Simulation summary

tetragonal ZnIn2SnP4 (space group I-42m), neutral vacancy on the Zn sublattice (VZn) / r2SCAN / vacancy-induced Δμ_tot 0.00 μB
orthorhombic La3PtGe3 (space group Imm2) / r2SCAN / V/N 25.6 Å³/atom
monoclinic Cu4Al4MoO4(SO4)7 (space group Cm) / r2SCANh / net magnetic moment μ 0.00 μ_B/atom
orthorhombic La2Ni2Ag (space group Cmmm) / r2SCAN / calculated band gap Eg 0.00 eV
triclinic CuC3N3H4Cl (space group P-1) / r2SCAN+rVV10 / compression modulus 25 GPa
tetragonal Sc2RhGa8 (space group P4/mmm), (1 1 3) surface / r2SCAN / E_vac − EF 4.42 eV
Cd5Te4Se (space group P3m1) / r2SCAN+rVV10 / theoretical density 5.74 g/cc / ΔE vs. competing phases 14 meV atom⁻¹ / cohesive energy per atom 2.48 eV atom⁻¹
rhombohedral AlSiS (space group R-3m) / DD-r2SCANH / calculated band gap Eg 1.83 eV